| compound | space group | case | functional | electron work function [eV] |
|---|---|---|---|---|
| TiNb$_{3}$Ga$_{2}$ intermetallic | - | (010) surface slab, about 13 Å thick (on the ordered crystal's own axes), with Zn for the outermost Ga | HSE06 | 3.85 |
| La$_{3}$Au$_{2}$Ag$_{3}$ intermetallic | P$\bar{6}$2m, no. 189 | (10$\bar{1}$0) slab, 6.4 Å film | HSE06 | 3.05 |
| Ti$_{2}$IrRh intermetallic | Cmcm, no. 63 | (001) slab, 4.3 Å film | r²SCAN | 4.29 |
| W$_{5}$Mo$_{3}$ intermetallic | P4/mmm, no. 123 | (110) slab, 6.7 Å film | r²SCAN+SOC | 4.82 |